DFT results

Formula	Symmetry	Case	Method	Result
Au3NbTe4	P-43m	N on Te's site, in the growth that favours it most	r2SCAN+rVV10 with HSE06 band edges	formation energy in the 0 charge state with the Fermi level at the valence band maximum 3.71 eV; formation energy in the -1 charge state with the Fermi level at the valence band maximum 3.77 eV
C16H12N2O8	P-1	C vacancy, site 2i at 0.31 0.14 0.06, in equilibrium with the phases into which the crystal would decompose	r2SCAN+rVV10 with HSE06 band edges	formation energy in the 0 charge state with the Fermi level at the valence band maximum 0.33 eV